Compound & Space group & Case & Theory & Remark & Formation enthalpy [eV] \\
\hline
copper zinc tungsten oxide CuZn$_{2}$WO$_{6}$ & P1 & neutral zinc vacancy (5-fold site), 30-atom cell, from the pure elements & HSE06 & doubtful: it includes the strain energy of another functional's geometry & 5.5 \\